DFT results

Q: What does DFT (LDA) give for polar orthorhombic (Pca21) HfO2 with Sr on 3.12% of the cation sites and compensating vacancies on 1.56% of the O sites (stress-free, one quasi-random Hf31SrO63 cell, single domain, axis 1 the long one and 3 along the polarization as counted from fluorite) (remark: not checked against measurements)?
A: The piezoelectric coefficient d33 is -2.6 pm/V, the piezoelectric coefficient d31 is -1.0 pm/V, the piezoelectric coefficient d32 is -2.4 pm/V, the piezoelectric coefficient d15 is -1.6 pm/V, the piezoelectric coefficient d24 is 6.8 pm/V and the d33,f (clamped film, along c) is -3.81 pm/V.

Q: What does hybrid DFT (HSE06) give for wurtzite AlN with Gd on 33.3% of the cation sites (stress-free, one quasi-random Al32Gd16N48 cell, single domain) (remark: the same calculation in r2SCAN+rVV10 missed its lab check)?
A: The piezoelectric coefficient d33 is 14.4 pm/V, the piezoelectric coefficient d31 is -6.7 pm/V, the piezoelectric coefficient d15 is -6.2 pm/V and the d33,f (clamped film, along c) is 7.73 pm/V.